Calculated properties

- gaseous FeI(CO)2⁻, triplet, anion of: dicarbonyliodoiron: ωB97X-D3(BJ) Fe-I internuclear distance 2.561 Å, r(Fe-C) (center to ligand) 1.804 Å, ∠C–Fe–C 96 °, θ_C-Fe-I 132 °
- gaseous FeI3: PBE0-D3(BJ) d(Fe-I), centre to ligand 2.462 Å, IAO charge on the central Fe 1.24 e, net Bader charge on the Fe center 1.15 e